With r²SCAN, we obtain for ScZr3Pt2 [No. 26] a states at the Fermi level per eV per atom of its element (Sc 3d) of 0.47, a states at the Fermi level per eV per atom of its element (Zr 4d) of 0.53 and a states at the Fermi level per eV per atom of its element (Pt 5d) of 0.12.
With r²SCAN+rVV10, we obtain for FrPu2Cl6 [No. 12] a magnetisation of 0.38 T.
Calculations on K2NaCdBr5 [No. 36] with r²SCAN+rVV10 yield a mean electron mass of 0.42 electron masses.
With r²SCAN, we obtain for TaNbPdPt [No. 99] an electrons per atom (filled shells, Pt 5d) of 8.9 and a band centre from the Fermi level (filled shells, Pt 5d) of -4.09 eV.
With r²SCAN+rVV10, we obtain for VTeSe4 [C2/m] an energy of formation of -0.41 eV per atom.
With r²SCAN+rVV10, we obtain for CoPtS4 [No. 10] an interband ε2 (0.5 eV) of 13, an interband ε2 (0.75 eV) of 15, an interband ε2 (1 eV) of 24, an interband ε2 (1.25 eV) of 18, an interband ε2 (1.5 eV) of 15 and an interband ε2 (2 eV) of 14.
Calculations on Hg(AsF6)Br [No. 1] with r²SCAN+rVV10 shifted to the HSE06 gap yield an onset of direct absorption at 1 per μm of 3.50 eV, a calculated onset above band gap of 0.42 eV, an onset of direct absorption at 10 per μm of 3.82 eV, a direct absorption at 589 nm of 0.00 per μm and an efficiency of an ideal solar cell 0.5 μm thick by direct absorption of 1.4 %.
Calculations on Ba4Bi5As2 [No. 10] with r²SCAN+rVV10 yield a resistivity times mean free path along worst axis of 39.1 ×10⁻¹⁶ Ω m².